DFT results

Q: What does DFT-r2SCAN give for planar-constrained hexagonal h-AlN with 8.33% of the cations replaced by Mg and 8.33% by Si (epitaxially strained to the (0001) plane of the wurtzite phase at 0% biaxial strain, single Al40Mg4Si4N48 SQS) (remark: not checked against measurements)?
A: The relative energy with respect to the wurtzite film is 426.5 meV per formula unit.